1. (110) Ba$_{4}$InMg surface (space group P4/mmm), t$_{film}$ = 12.0 Å: HSE06 (remark: doubtful) DOS near E$_{F}$ (about ±0.2 eV) 0.954 states/eV per atom
2. (100) ordered Ta$_{0.125}$Nb$_{0.875}$ surface (space group I4/mmm), t$_{film}$ = 11.6 Å: r2SCAN average nearest-neighbour interatomic distance 2.784 Å, z$_{max}$ − z$_{min}$ of the slab's atomic positions 9.176 Å, separation of the closest pair of atoms 2.749 Å
3. BaO$_{3}$V (space group R$\bar{3}$m): HSE06 magnetization M 0.20 μB/atom
4. FH$_{2}$K$_{3}$ (space group I4/mmm), chlorine replacing fluorine ($\mathrm{Cl_{F}}$), substituted fraction x = 1/9: HSE06 ΔE$_{sub}$ 1.64 eV
5. Zr5Sb3Se (space group P63/mcm), neutral Sb vacancy, 36-atom cell: r2SCAN mean outward relaxation of the nearest neighbours around the defect -0.035 Å, maximum host-atom displacement 0.163 Å
6. Fe3CoPd4Mn4Ni4 (space group P2/m): PBEsol (remark: doubtful: the cells may be in different spin or electronic states, so their differences needn't come from the stated change) alloy formation enthalpy from the R$\bar{3}$m parent compounds CoPdMnNi and FePdMnNi -44.33 meV/atom
7. OsSbTe (space group P2$_{1}$/c): PET-MAD-S 1.6 (machine-learned potential) formation energy from the elements -0.12 eV per atom
8. Ga2Al3PAs4 (space group Imm2), neutral Al-on-Ga antisite (next to 4 As), 30-atom cell: PBEsol calculated max. energy gap near E$_{F}$ 1.316 eV, calculated gap between the highest occupied and lowest unoccupied levels 1.316 eV
9. (100) ScZn$_{5}$Zr$_{2}$ surface (space group I4/mmm), t$_{film}$ = 8.9 Å: HSE06 workfunction 3.94 eV
10. SnGe5 (space group P21/m), (001) surface, 10.1 Å film, hydrogen-capped: LDA workfunction 4.50 eV
11. Al$_{6}$CoCu$_{3}$ (space group P3m1), silicon replacing aluminum ($\mathrm{Si_{Al}}$) (site 6 of 6), substituted fraction x = 1/18: r²SCAN+rVV10 DOS near E$_{F}$ (about ±0.4 eV) 0.211 states/eV per atom
12. TiCoGe2 (space group P4/nmm): PBEsol DOS near E$_{F}$ (about ±0.4 eV) 0.620 states/eV per atom
13. perovskite H$_{3}$LiNi, oxygen replacing hydrogen ($\mathrm{O_{H}}$), substituted fraction x = 1/24: PBEsol DOS near E$_{F}$ (about ±0.4 eV) 0.161 states/eV per atom
14. SeSnTeZn (space group Cm), neutral zinc vacancy ($\mathrm{V_{Zn}}$), 36-atom supercell, elemental reference states: HSE06 (remark: doubtful: it includes the strain energy of another functional's geometry) E$_{form}$ 1.29 eV
15. BaSrRhGe (space group R3m), (11-20) surface, 4.3 Å film: r²SCAN+SOC workfunction 2.53 eV
16. (11$\bar{2}$0) ordered Cd$_{0.4}$Zn$_{0.6}$S$_{0.4}$Te$_{0.6}$ surface (space group R3m), t$_{film}$ = 8.4 Å: vdW-DF-cx calculated minimum direct energy gap 1.719 eV
17. MnAuZn6 (space group P4/mmm), Ag substituting for Zn (next to 4 Mn and 8 Zn), 16.7% Ag: HISS DOS near E$_{F}$ (about ±0.4 eV) 0.221 states/eV per atom, near-E$_{F}$ spin polarization -14.95 %, total magnetization of the cell 4.44 Bohr magnetons, largest atomic spin magnetic moment 4.545 Bohr magnetons
18. pyrochlore lanthanum stannate, arsenic replacing oxygen ($\mathrm{As_{O}}$) (next to 4 La), substituted fraction x = 1/28: r²SCAN+D3(BJ)-ATM total magnetization of the cell 1 Bohr magnetons, largest atomic spin magnetic moment 0.445 Bohr magnetons
19. G-phase Al$_{12}$Mn, indium replacing aluminum ($\mathrm{In_{Al}}$), substituted fraction x = 1/24: PBEsol DOS near E$_{F}$ (about ±0.4 eV) 0.318 states/eV per atom
20. (100) rubidium uranate surface (space group I4/mmm), t$_{film}$ = 10.8 Å: HSE06 IP 4.21 eV
21. MgCu2Se2 (space group R-3m), (10-11) surface, 10.0 Å film: MACE-MPA-0 (machine-learned potential) surface energy σ 0.40 J/m²
22. S$_{4}$Sb$_{6}$Te$_{5}$ (space group Cm), sheet, 2-layer: rVV10 cleavage energy 0.40 J/m²
23. MgPd$_{5}$PtSc (space group I2$_{1}$2$_{1}$2$_{1}$): HSEsol V/N 15.0 Å3/atom
24. AgAl$_{2}$Ti (space group P4/mmm), neutral titanium-on-silver antisite defect ($\mathrm{Ti_{Ag}}$), 32-site supercell: LDA DOS near E$_{F}$ (about ±0.4 eV) 0.625 states/eV per atom